Simulation summary

rhombohedral ScCl3(0001) deposited on hexagonal MoTe2(0001) by r2SCAN+rVV10 → separation work 0.262 J/m2, smallest cross-interface atomic separation 3.91 angstrom, interface dipole -0.0549 eV
rhombohedral Ni3Se2(10-11) deposited on hexagonal Zr5Si3(10-10) by r2SCAN+rVV10 → separation work 3.26 J/m2, smallest cross-interface atomic separation 2.20 angstrom, work function of the film minus that of the substrate 0.987 eV
P-6m2 MoP(0001) on P4/ncc Sr3SiO5(110) by r2SCAN+rVV10 (remark: this method failed a lab check: work of separation) → separation work 1.66 J/m2
F-43m SiC(110) on C2/m BaBiO3(111) by r2SCAN+rVV10 → separation work 2.37 J/m2, smallest cross-interface atomic separation 1.62 angstrom, interface dipole 0.994 eV